Computed values

| compound | space group | case | theory | σ(E$_{ads}$) of CO from the BEEF-vdW ensemble [eV] |
|---|---|---|---|---|
| fluorite-type CoSi$_2$ | Fm$\bar{3}$m | (111) surface | the study of adsorption in BEEF-vdW (on RPBE's structures) | 0.18 |
| ScNi2Ga | Fm-3m | (110) surface | the study of adsorption in BEEF-vdW (on RPBE's structures) | 0.21 |
| NbAu2 | P6/mmm | (11-20) surface, slab: large | the study of adsorption in BEEF-vdW (on RPBE's structures) | 0.21 |
| Li$_2$Pt | P6/mmm | (10$\bar{1}$0) surface, slab: large | the study of adsorption in BEEF-vdW (on RPBE's structures) | 0.30 |